Computed values

At the r2SCAN+rVV10 level, BiGaS5Sr2 [No. 36] shows a rms displacement at 298 K (Ga, a) of 0.090 Å, a rms displacement at 298 K (Ga, b) of 0.099 Å, a rms displacement at 298 K (Ga, c) of 0.101 Å, a rms displacement at 298 K (S, a) of 0.094 Å, a rms displacement at 298 K (S, b) of 0.107 Å and a rms displacement at 298 K (S, c) of 0.105 Å. At the r2SCAN+rVV10 level, Cs6InS4 [No. 186] shows a band centre from the valence band top (filled shells, S 3p) of -3.48 eV. According to r2SCAN with spin–orbit coupling, CuMn4N2Zn [No. 38] has a magnetic anisotropy constant of 0.29 MJ/m³ and a magnetic anisotropy energy of 0.042 meV per magnetic atom. At the r2SCAN+rVV10 level, a neutral Ru vacancy in AgRuF7 [P21/c] (Ru-rich) shows a unrelaxed formation energy of 15.35 eV. According to r2SCAN with spin–orbit coupling, p-type carriers in Ba5In4S7Te4 [No. 44] has a highest power factor over relaxation time (300 K) of 3.1 ×10¹⁰ W/(m K² s), a highest power factor over relaxation time (600 K) of 5.6 ×10¹⁰ W/(m K² s) and a highest power factor over relaxation time (900 K) of 7.7 ×10¹⁰ W/(m K² s). According to r2SCAN with spin–orbit coupling, AgCo2Hf2 [No. 127] has an orbital moments (spins along c, Hf) of 0.008 μB, an orbital moments (spins along [110], Hf) of -0.003 μB and an orbital moments (spins along [110], Co) of 0.064 μB. According to r2SCAN+rVV10, Ir-193 Mossbauer data on Ca3Ir [No. 63] has a quadrupole splitting (Ir) of 0.96 mm/s, a field gradient Vzz (Ir) of 6.16 ×10²¹ V/m² and a field gradient's asymmetry (Ir) of 0.23. At the r2SCAN with spin–orbit coupling level, MnAl2 [Cmcm] shows an orbital moments (spins along a, Mn) of 0.021 μB and an orbital moments (spins along c, Mn) of 0.019 μB.